First-principles data

Q: What does r²SCAN+rVV10 give for the LaPb$_3$(111)/Co$_2$FeAl(111) interface?
A: The ideal work of separation (W$_{sep}$) is 2.34 J/m², the smallest cross-interface atomic separation is 2.58 Å and the work function difference (LaPb$_3$ minus Co$_2$FeAl) is -0.351 eV.